First-principles data

With rev-vdW-DF2, we obtain for the point defect Ag_Mg (14-fold site) in Sn₂Mg₆Ba (P4/mmm) (1 of 24 replaced) (remark: doubtful: it includes the strain energy of another functional's geometry) a substitution energy E_sub of -0.15 eV.
With r²SCAN, we obtain for a neutral Mo-on-Ni antisite in SrMoNiP2 (I-4m2) (25-atom cell, from the pure elements) an E_f of 1.14 eV.
Calculations on the neutral point defect V_Si (next to 3 Ge and 1 Sn) in ordered Sn₀.₄Si₀.₂Ge₀.₄ (P1) (30-atom cell, chemical potentials of the pure elements) with HSE (remark: doubtful: it includes the strain energy of another functional's geometry) yield an E_f of 1.08 eV.
Calculations on the (100) Sn₃Pd₂Mg₈ surface (Cmmm) (slab thickness = 13.0 Å) with OFR2 yield a WF of 3.86 eV.
With r²SCAN+SOC, we obtain for the (010) RuTaSi surface (Pnma) (slab thickness = 5.8 Å) a WF of 4.68 eV.
Calculations on AlCuCr (P4/nmm) with PBEsol+DMFT yield a max. long-lived d moment (PM state) of 0.212 μ_B, a largest instantaneous d-shell magnetic moment of 1.944 μ_B and a quasiparticle mass enhancement factor m*/mb of 1.223.
Calculations on the (001) surface of Ca2Ir2GaAl (C2/c) (4.2 Å film) with SG4 (remark: doubtful) yield a density of states N(E) averaged over approximately EF ± 0.2 eV of 0.423 states/eV per atom.
With HSE, we obtain for the neutral point defect V_Sb (site 1 of 4) in Ga₇PAs₂Sb₄ (Imm2) (28-atom simulation cell) a computed HOMO-LUMO gap of 0.000 eV.
Calculations on the point defect Si_Sb in A15 V₃Sb (1 of 8 replaced) with rev-vdW-DF2 yield a density of states N(E) averaged over approximately EF ± 0.4 eV of 0.972 states/eV per atom.
Calculations on the neutral point defect V_Ru (8-fold site) in Al₅Ni₂RhRu₂ (P4mm) (40-atom cell, chemical potentials of the pure elements) with GGA-PBEsol yield an E_f of 1.40 eV.
Calculations on NiNbTa (Fddd) with GGA-PBEsol yield a density of states N(E) averaged over approximately EF ± 0.4 eV of 1.038 states/eV per atom.
With HSE, we obtain for the (101) Bi₂CuY surface (P4/nmm) (slab thickness = 8.1 Å) a computed E_gap of 0.00 eV.